Simulation summary

Cleavage through a sheet of Si on Cu sites in the (111) plane of Cu (Fm-3m) (4.52 Si per nm² or 1 per 4 primitive cells of the plane, neutral cell, cut between atomic planes 2.06 Å apart) was studied in r²SCAN+rVV10 on r²SCAN geometries (remark: not checked against measurements), where its relaxed work of separation (both faces together) equals 3.37 J/m².

Within r²SCAN+rVV10 on r²SCAN geometries, cleavage along a (111) plane doped with Cr at Al sites in Al (#225) (chromium sheet concentration 3.63/nm², equivalent to 1 in every 4 primitive planar cells, neutral supercell, split at an interlayer distance of 2.30 Å) (remark: not checked against measurements) is found to have a relaxed work of separation (both faces together) of 2.31 J/m².